First-principles data

(210)-oriented ordered Ba0.25Sr0.75O surface in Pm-3m, #221, outermost layer BaO (out of BaSrO2), subsurface Sr2O2 and, on the other side, outermost layer SrO (out of BaSrO2), subsurface Sr2O2 | r2SCAN | γ_avg 0.83 J/m² | height of occupied surface states above the valence-band maximum (VBM) 0.13 eV | E_CBM − ESS (lowest unoccupied surface state) 0.82 eV | mean direction-averaged surface stress (tensile positive) 0.9 N/m
Ni2Sc2O7 in Fd-3m, #227, substitutional Fe on the Ni site (FeNi) | r²SCAN with HSE06 band edges (remark: further charges may be stable) | unpaired-spin count for q = +1 3 | unpaired-spin count for q = 0 2
ErNiC2 in Amm2, #38, neutral Ni vacancy (VNi), Ni-rich | r2SCAN | formation energy of the unrelaxed defect 2.20 eV | change in net magnetisation with 4f moments omitted 0.0 Bohr magnetons
(001)-oriented orthorhombic dicalcium silicide surface, outermost layer Ca, subsurface Si | r2SCAN | E_CBM − ESS (lowest unoccupied surface state) 0.12 eV | mean in-plane tensile surface stress -0.2 N/m
SrCu2(BO3)2 in I-42m, (103) surface, ending in O over Cu, from the bulk band edges | r2SCAN | ionization energy 4.61 eV
rock salt magnesium oxide, Mg-vacancy-assisted migration of Mg-site Cu, q=-2, unpaired electrons: 1 | r2SCAN (remark: The lowest form has the vacancy as far from the guest as the definition allows, so they may repel, and be kept together only by the definition) | migration barrier in all three dimensions 2.09 eV | energy at the top of the highest solute-atom jump 1.08 eV
Ca2Pt4Ge3Si in P-4m2, (112) surface, ending in PtGe over Ca2Pt2GeSi | r2SCAN | mean in-plane tensile surface stress 1.6 N/m
Sr2Ca(BO3)2 in R-3m, Be on B's site | r²SCAN with HSE06 band edges (remark: further charges may be stable; The perfect crystal gains by a distortion that a defect or a carrier set off in another calculation, so it is probably unstable at 0 K, and these numbers are for the undistorted form) | unpaired-spin count for q = 0 1 | unpaired-spin count for q = -1 0.00
Ba4PtO6 in R-3c, (10-11) surface, ending in O over 2 Ba, from the bulk band edges | r2SCAN | ionization energy 2.43 eV
Cu2CdSnTe3Se in I-42m, #121, chemically disordered alloy | HSE06 | energy gap to the conduction band edge at the zone-boundary point k = (0.5, 0.5, 0) 0.79 eV
m-hafnium oxide, Li–C defect pair (Li_i–C_O) | HSE06 (remark: the host may rearrange around C_O–Li_i(+7); C_O–Li_i(+7) may not be converged) | metastable charge-state transition level (+7/+6) referenced to the VBM 2.61 eV | metastable charge-state transition level (+7/+6) under the CBM 3.08 eV
In2O3 in Ia-3, V migration by the interstitial mechanism, bixbyite, charge +5 | HSE06 | migration barrier in all three dimensions 1.61 eV
CdS (cadmium sulfide) in P63mc, #186, substitutional Li on the Cd site (LiCd), site 2b at 1/3 2/3 0.25, in the growth that favours it most | r²SCAN+rVV10 with HSE06 band edges (remark: further charges may be stable) | formation energy for EF in the middle of the band gap 0.43 eV
CaRhIn in Pnma, #62, neutral Ca vacancy (VCa), Ca-rich | r2SCAN | formation energy of the unrelaxed defect 3.05 eV | change in total magnetic moment 0.0 Bohr magnetons
(103)-oriented Sr3Sc2O6 surface in I4/mmm, #139, outermost layer Sr, subsurface 2 O | r2SCAN | E_CBM − ESS (lowest unoccupied surface state) 0.51 eV | mean in-plane tensile surface stress 1.0 N/m
Mg2Au3Al in Cmmm, (130) surface, ending in Au over Au and Mg2Al and, on the other side, ending in Au over Mg2Al | r2SCAN | γ_avg 1.18 J/m² | mean direction-averaged surface stress (tensile positive) 1.1 N/m